Task: estimate the DFT-HSE06 result for C occupying one Si site near the interface between (1-100)-oriented 4H-SiC and its SiO2 overlayer (4H-SiC side of interface 1, depth 2.8 Å, site with 4 C neighbors) (remark: one site in one model; this method missed its lab check).
Answer: isotropic C-13 hyperfine coupling of the atom with the most spin (charge state -1) 135.9 MHz